Crystal  Space group  Functional  max. atomic moment [Bohr magnetons]  Saturation magnetisation μ_0M_s [T]  E(lowest non-FM order) − E(FM) [meV per magnetic atom]
potassium ruthenate  P-3m1, trigonal  r2SCAN meta-GGA  0.79  0.00  -2